First-principles data

r2SCAN+U gives Li7Mn20O40 [Cm] a Li-induced volumetric strain with respect to the empty framework of 5.7 %, an average potential vs. Li metal for complete Li removal of 3.84 V, an average binding energy per Li atom of 3.84 eV and an energy of the fully Li-extracted structure relative to competing phases of 67 meV per atom.